Simulation summary

spinel Na<sub>2</sub>WO<sub>4</sub>, H interstitial defect (H<sub>i</sub>) by derived from HSE06, and from the study of a defect (r2SCAN, against HSE06's band edges) => defect formation energy of hydrogen in the +1 charge state at the hydrogen donor transition level 2.33 eV
Bi2 O7 Si2 (C2/m), H interstitial defect (H<sub>i</sub>) by derived from HSE06, and from the study of a defect (r2SCAN, against HSE06's band edges) => defect formation energy of hydrogen in the +1 charge state at the hydrogen donor transition level 1.10 eV
NaGa3O5 (C2/m), interstitial H by derived from HSE06, and from the study of a defect (r2SCAN, against HSE06's band edges) => defect formation energy of hydrogen in the +1 charge state at the hydrogen donor transition level 2.16 eV